Calculated properties

Calculations on a neutral tin monovacancy in ZnSnSe₂ [R3m, No. 160] (28-atom cell, from the pure elements) with optB86b-vdW (remark: doubtful: it includes the strain energy of another functional's geometry) yield a ΔE_f of 1.68 eV.
Calculations on a neutral gallium-on-antimony antisite defect (site 6 of 6) in AlGaSb₂ [P3m1, No. 156] (36-atom cell, from the pure elements) with r2SCAN (remark: doubtful: it includes the strain energy of another functional's geometry) yield a ΔE_f of 1.34 eV.
With MACE-MPA-0 (machine-learned potential), we obtain for a neutral gallium monovacancy (site 2 of 2) in Al₂GaSb₃ [P3m1, No. 156] (36-atom cell, from the pure elements) a ΔE_f of 1.62 eV.
With r2SCAN, we obtain for a neutral cadmium interstitial in Cd₄Te₃Se [P-43m, No. 215] (32-atom cell, from the pure elements) (remark: doubtful: it includes the strain energy of another functional's geometry) a ΔE_f of 2.31 eV.
With LDA, we obtain for a neutral N vacancy (site 2 of 3) in Sc3InN4 [Pmmm] (32-atom cell, from the pure elements) a ΔE_f of 2.64 eV.
Calculations on a neutral germanium monovacancy (site 2 of 5) in SnGe₅Si₂ [R3m, No. 160] (32-atom cell, from the pure elements) with TPSS (remark: doubtful: it includes the strain energy of another functional's geometry) yield a ΔE_f of 2.30 eV.
Calculations on a neutral selenium monovacancy (site 3 of 4) in WSSe [Pm, No. 6] (24-atom cell, from the pure elements) with PET-OMat-S+D3(BJ) (machine-learned potential) yield a ΔE_f of 3.24 eV.
Calculations on a neutral magnesium monovacancy (site 6 of 6) in Mg₂SSe [Cm, No. 8] (36-atom cell, from the pure elements) with PBE (remark: doubtful: it includes the strain energy of another functional's geometry) yield a ΔE_f of 4.95 eV.